First-principles data

Within DFT (r2SCAN), TaPt8Zn2 (C2/m) is found to have an abs. cross section per particle volume (small sphere in water, 400–700 nm) of 11 μm²/μm³ and an abs. cross section per particle volume (small sphere in water, 700–1350 nm) of 3.9 μm²/μm³.
Within DFT (r2SCAN), Pd9YZn2 (P4/mmm) is found to have an abs. cross section per particle volume (small sphere in water, 400–700 nm) of 15 μm²/μm³ and an abs. cross section per particle volume (small sphere in water, 700–1350 nm) of 6.4 μm²/μm³.
Within DFT (r2SCAN), CoFeS4 (P2/m) is found to have an abs. cross section per particle volume (small sphere in water, 400–700 nm) of 8.6 μm²/μm³ and an abs. cross section per particle volume (small sphere in water, 700–1350 nm) of 3.5 μm²/μm³.
Within DFT (r2SCAN), Cu4GaGe (Cmcm) is found to have an abs. cross section per particle volume (small sphere in water, 400–700 nm) of 19 μm²/μm³ and an abs. cross section per particle volume (small sphere in water, 700–1350 nm) of 2.5 μm²/μm³.